DFT (r2SCAN) predicts that an oxygen divacancy (V_O–V_O) in monoclinic hafnium(IV) oxide (P2_1/c, monoclinic) (charge -2, on the O site with 4 Hf at 2.14 to 2.25 Å, atom: O with 3 Hf at 2.00 to 2.33 Å, 4.0 Å from the defect) (remark: the ground state's spin is unsure; the vacancy's electrons may be shared out unevenly) has a ground-state Bader charge of O of -1.29 e and a Δq_Bader(O) relative to the pristine bulk of 0.00 e.
DFT (r2SCAN) gives carborundum (SiC) (P6_3mc, hexagonal) (4H, uniaxial compressive stress along [10-10]) a strain perpendicular to both the compression axis and [-12-10] at 12% axial shortening of 0.3 %, a strain perpendicular to both the compression axis and [-12-10] at 14% axial shortening of 0.1 %, a strain perpendicular to both the compression axis and [-12-10] at 16% axial shortening of -0.3 %, a strain perpendicular to both the compression axis and [-12-10] at 16.6% axial shortening of -0.4 %, a strain perpendicular to both the compression axis and [-12-10] at 17.3% axial shortening of -0.6 % and a strain perpendicular to both the compression axis and [-12-10] at 18% axial shortening of -0.8 %.
DFT (r2SCAN) gives a Zn atom (neighbours O at 1.95, 1.96 and 1.99 Å; H at 1.67 Å; nearest metal Zn at 2.79 Å; 1.67 Å from the defect) at interstitial H (charge -1; as H on metal; nearest metals Zn at 1.7 Å, Zn at 1.8 Å, Zn at 2.2 Å, Zn at 2.7 Å and Zn at 2.9 Å) in amorphous InGaZnO_x (In/Ga/Zn molar ratio 1/1/4) (remark: not checked against measurements; a learned potential made the glass; usually not the lowest form at this charge; without the cell's charged background, about 0.2 eV higher per unit of positive charge; with the core hole its sign may differ) an initial-state ΔBE(Zn 1s) vs. the Zn mean in the defect-free film of 0.58 eV and an initial-state Zn 1s core-level binding energy shift relative to the same atom in the defect-free structure of 0.77 eV.
DFT (r2SCAN) gives ruthenium monoaluminide (RuAl) (Pm-3m, cubic) (relaxed shear on the (110) plane in the [001] direction at a fixed hydrostatic pressure of −2 GPa, stress and strain measured from equilibrium at that pressure) (remark: run without spin, though a magnetic state lies lower at the highest stress; past the first instability in r2SCAN) a min. phonon freq. (21% shear strain, small-supercell q-points, excl. Γ acoustic modes, imaginary if < 0) of -2.49 THz.
RPBE//r²SCAN+rVV10 gives the etch step (*O)SiF3 + HF(g) + HF(g) → *OH + HF(g) + SiF4(g) (HF breaking the last Si-O back bond, with a second HF as the proton's relay; once the site has reacted with 1 HF) on α-quartz SiO2(0001) with 9.7 F per nm² (1.44 nm² cell) (remark: r2SCAN+rVV10 missed its lab check on barriers; a higher saddle may lie on the way; the saddle covers only a later part of the step) a TS energy relative to isolated reactants of 1.90 eV.
hybrid DFT (HSE06) predicts that Sn on Sc's site in cubic Sc2O3 (Ia-3) (on the 8a site with 6 O neighbours at a mean 2.12 Å) has a distance between Sn and its nearest neighbor O in the +1 charge state of 2.07 Å, a Δr(Sn) from the lattice site, q = +1 of 0.00 Å, a distance between Sn and its nearest neighbor O in the -1 charge state of 2.31 Å and a Δr(Sn) from the lattice site, q = -1 of 0.25 Å.
DFT (r2SCAN) predicts that molybdenum (Mo) (Im-3m, cubic) (under equibiaxial tensile strain in the (111) plane, relaxed along the normal) has a smallest elastic wave modulus when biaxially strained by 4% of 76.9 GPa.
DFT-PBEsol predicts that Cl_i at the pure edge dislocation, b = (1/2)⟨110⟩, in elemental rhodium (Rh) (Fm-3m, cubic) (dislocation with b = 1/2⟨110⟩ lying along ⟨112⟩ in the (111) slip plane, defect–image distance 9.3 Å along the line) (remark: the same calculation in r2SCAN missed its lab check in other metals) has a binding energy to the dislocation (positive = attractive) of 3.48 eV.
hybrid DFT (HSE06) predicts that missing O atom near the interface of amorphous SiO2 with amorphous InGaZnO4, atomistic model 2 (site in the amorphous SiO2 film, 5.7 Å off interface 1, CN = 2 (Si)) (remark: one site in one model; a metastable level; this method missed its lab check; includes rebonding) has a vertical trap level E_T − E_V(a-InGaZnO4) for charge +1 → 0 of 2.55 eV, a relaxation energy after the vertical transition from charge +1 to 0 of 2.18 eV and a total mass-weighted displacement, +1/0 of 3.1 amu^½ Å.
HISS predicts that substitutional phosphorus on the aluminum site (P_Al) in alpha-aluminum(III) oxide (overall spin moment 1 μB when the defect charge is -3, 0 μB when it is -4) (remark: one charge is never the lowest (negative U); an unsure charge correction; such values missed their lab check) has a full width at half maximum of the emission band at 0 K for hole capture at charge -4 of 0.68 eV.
DFT-PBEsol predicts that ZrO2:Ce (Pca2₁, Ce on 6.25% of cation sites) (on a (001) polar-phase template at 0% epitaxial strain, in its own energetically favored orientation, one Zr30Ce2O64 quasirandom configuration) (remark: not checked against measurements) has a short lattice constant of the pseudocubic cell of 5.077 Å, a length of the middle pseudocubic axis of 5.098 Å and a longest pseudocubic lattice parameter of 5.274 Å.
CCSD(T)//ωB97X-D3(BJ) predicts that the electron-induced cleavage of a free Ti(OH)3 molecule into neutral Ti(OH)2, the OH⁺ fragment ion and 2 outgoing electrons (remark: not checked against measurements) has a 0 K thermochemical threshold energy of 18.15 eV.
DFT (r2SCAN) predicts that chlorine incorporated in place of oxygen in an amorphous InGaZnO4 network quenched at 3 kelvin per picosecond (averaged over sites, E_F = CBM, ½Cl2 and ½O2 references) (remark: a learned potential made the glass; not checked against measurements) has a charged-state formation energy (q = +1) of 1.56 eV.
HSE06 + transition-state theory with r²SCAN prefactors gives O-vacancy defect in an a-In-Zn-O film composition of In:Zn = 1:1 (atomic) (S4 (162-atom structural model)) (remark: a learned potential made the glass; not checked against measurements; the highest saddle's energy is only estimated) a log10 diffusion coefficient (cm²/s) of the defect with charge +2 at T = 100 °C of -20.7, a log10 diffusion coefficient (cm²/s) of the defect with charge +2 at T = 200 °C of -16.7, a log10 diffusion coefficient (cm²/s) of the defect with charge +2 at T = 300 °C of -14.1 and a log10 diffusion coefficient (cm²/s) of the defect with charge +2 at T = 400 °C of -12.2.
PBEsol on rescaled r²SCAN geometries predicts that a free-standing [100] nanowire (d = 0.76 nm) of titanium monosilicide (TiSi) (Pnma, orthorhombic) (modeled as a periodic Ti10Si10 cell of 20 atoms) (remark: this method missed its lab check on elements' work functions; counted from a Fermi level inside its gap) has a work function Φ of 3.96 eV.
DFT (LDA) predicts that a rutile TiO2 supercell of 16 formula units with 3 Ti replaced by Ga and another 1 Ga added interstitially (lowest-energy configuration in the search, zero-stress geometry, symmetry P1, a ≤ b along the parent rutile axes) (remark: not checked against measurements; the rutile cell can't hold a distortion that may lower it) has a cell parameter a of 4.560 Å, a unit cell parameter b of 4.656 Å, a lattice parameter c of 2.915 Å, a volume per formula unit of 30.95 Å³ and a largest departure of a unit-cell angle from 90° of 0.7 °.
RPBE ΔSCF on r²SCAN+rVV10 geometries gives a Hf atom (bonded to 4 Cl, and to O of the surface) of intact adsorbed HfCl4 on TiN(111), with a full layer of O in the places of the next N, and H on one O in three (coverage 1.08 per nm²) (remark: its lab check passed, but had no case like this; an idealized termination; its calibration, in a metal, may not carry over; less sure for a transition metal in a compound) a Hf 4f7/2 core-electron binding energy (CEBE) from E_F on a scale anchored to one measured line of 16.66 eV.
PBEsol ΔSCF on r²SCAN+rVV10 geometries predicts that a surface Co atom (bonded to 7 Si, and to Zr of the adsorbate; 0.6 Å below the adsorbate-free surface's top heavy atom; one of 3 alike) beside reacted ZrCl4 (split into Cl3Zr (on Co and Si) and Cl (on Co and Si)) on clean CoSi2(111) with the surface stacking sequence Si/Co/Si (at a coverage of 0.91/nm²) (remark: its lab check passed, but had no case like this; its calibration, in a metal, may not carry over; other products may be lower) has a Co 2p3/2 core-electron binding energy (CEBE) from E_F on a scale anchored to one measured line of 778.46 eV.
r²SCAN+rVV10 on rescaled rev-vdW-DF2 geometries gives As-substituted NbSi2(10-12) (Si-terminated, one Si → As, site depth 4.1 Å) (remark: the same calculation in rev-vdW-DF2 missed its lab check on pure metals) an E_form(As_Si) with respect to AsH3(g) − 3/2 H2(g) and solid Si of -0.40 eV.
B2GP-PLYP-D3(BJ)//ωB97X-D3(BJ) gives the gas-phase dissociative electron attachment e⁻ + BH(OMe) → B(OMe) + H⁻ (remark: not checked against measurements) a 0 K thermochemical threshold energy of 1.88 eV.
rev-vdW-DF2 predicts that the formation of MoNI2* and I* from MoNI3* on the Mo/N-terminated β-Mo2N(001) slab (remark: this method puts whole depositions too far uphill; the program warned about an electronic state) has a surface reaction energy ΔE, each adsorbate in its own cell of -0.45 eV.
DFT-PBEsol gives a single Mo adatom on W(110) with 0.25 ML Zn substituted into the top layer (remark: the same calculation in r2SCAN+rVV10 missed its lab check on metal adatoms; the added element's arrangement is assumed) an adsorption energy relative to the free atom (negative = bound) of -6.181 eV.
rev-vdW-DF2 predicts that the reaction CHNH2* → CNH2* + H* on Hf/N-terminated HfN(100) (remark: this method missed its lab check; the program warned about an electronic state) has an activation barrier relative to the adsorbed reactant of 1.16 eV.
PBE0-D3(BJ) on r²SCAN+rVV10 geometries predicts that the reaction Si-H + HF → Si-F + H2 of one molecule with one Si-H bond in a-SiCN:H with 21 at.% H (modeled as Si46N32C26H28) (for a single site chosen for its low-energy product, bond length 1.48 Å, the Si under attack bound to 1 H and 3 N and the departing H to 1 Si) (remark: the same calculation in r2SCAN+rVV10 missed its lab check on reaction energies; the glass is a bond-switching model; this glass's gap and easiest reactions may be those of defects) has a ΔE_r (free gas + empty glass → reacted glass + free gaseous byproduct, < 0 if favorable) of -1.37 eV.
rev-vdW-DF2 predicts that substitutional Ti at a lattice site 3.4 Å below the ferromagnetic Ni(100) surface (remark: this method missed its lab check on pure metals) has a substitution energy ΔE_sub (Ti source: solid Ti, Ni sink: bulk ferromagnetic Ni) of -1.56 eV and a solute segregation energy (zero at the corresponding site 5.2 Å deep, negative where this site is more stable) of 0.02 eV.
ωB97M-V//r²SCAN+rVV10 predicts that O3 adsorbate on a clean bixbyite In2O3(111) slab (coverage 0.56 per nm², reacted: split into O2 (on In) and O (on In and O), 1 O-O bond opened) (remark: other products may be lower) has an energy of reactive adsorption from the gas phase, negative for exothermic adsorption of -1.58 eV.
RPBE ΔSCF on r²SCAN+rVV10 geometries gives an S atom (bonded to H and C, and to 2 Co of the surface) of intact adsorbed EtSH on clean Co(0001) surface (at a coverage of 1.19/nm²) (remark: not checked against measurements; at best metastable, as a reacted form is lower) a core-level S 2p3/2 binding-energy shift (relative to S bonded to H and C in gaseous EtSH, after adding the adsorbate-free surface's work function) of -0.56 eV.
LC-ωPBE-D3(BJ)/SMD//B3LYP-D4 gives the Br2-induced oxidation in water of the In–As linkage in an InCl2(H2O)–AsH2 cluster representing InAs (one-step oxidation pathway at c_etchant = 1 M, model with 3 additional explicit H₂O) (remark: this method missed its lab check; no saddle was found, so a constrained structure stands in for it; in ωB97M-V/SMD it lies below a neighboring minimum, so is no barrier from that side; includes the metal's uptake of water; the metal may hold too few waters) a Gibbs energy of activation Δ‡G at 25 °C referenced to the separated reactants (In–Br and As–Br bond making, In–As and Br–Br bond breaking) of 10.2 kJ mol⁻¹.
LAK on r²SCAN geometries predicts that a Zn atom (bonded to 4 O; 3.70 Å from the defect) at an O vacancy (charge 0; the missing O was bonded to 3 In and 1 Zn; nearest metals In at 1.2 Å, Zn at 2.1 Å, In at 2.3 Å, In at 3.1 Å and In at 3.2 Å) in amorphous oxide of In and Zn in the atomic ratio 1:2 (remark: such values missed their lab check; a learned potential made the glass; the structure isn't a minimum in HSE06) has a ⁶⁷Zn NQCC (C_Q) of 29.6 MHz.
PBE0-D3(BJ)//ωB97X-D3(BJ) predicts that the removal of one fluorine atom from an isolated NbF5(NH3) molecule to leave NbF4(NH3) (remark: not checked against measurements) has a D_0 of 5.32 eV.
LAK on r²SCAN geometries gives an O atom (neighbours Zn at 1.97 Å (which has 4 O), Zn at 2.03 Å (4 O), Zn at 2.15 Å (4 O), In at 2.19 Å (4 O); 3.52 Å from the defect) at an O vacancy (charge +1; the missing O was bonded to 2 In and 1 Zn; nearest metals Zn at 1.8 Å, In at 2.2 Å, In at 2.3 Å, Zn at 3.2 Å and Zn at 3.3 Å) in amorphous oxide of In and Zn in the atomic ratio 1:3 (remark: a learned potential made the glass; it may ionize in a larger cell; this form is never the stable one in HSE06) a s-orbital spin population in the atom's PAW sphere of 0.005 electrons and a p component of the local spin magnetization in the PAW sphere of 0.058 electrons.
r²SCAN+rVV10 predicts that the ligand transfer F* + BCl3 → Cl* + BFCl2, which hands Cl to a top Sn atom (originally bonded to 5 O and 1 F) on fluorinated rutile SnO2(110), with 9.3 F per nm² (1.29 nm² cell) (remark: this method missed its lab check on barriers; its electronic state is in doubt; sensitive to the slab's thickness) has a reaction barrier with respect to the adsorbed reactant of 0.58 eV, a transition state energy with respect to the separated reactants of 0.16 eV, a backward barrier from the adsorbed product state of 1.30 eV and an overall barrier height with desorption, max(E_j − E_i) for state j after state i of 0.58 eV.